DFT results

According to DFT (PBEsol), the (110) beta-cobalt(II) pyrophosphate surface (10.0 Å film) has an electron affinity χ of 5.68 eV.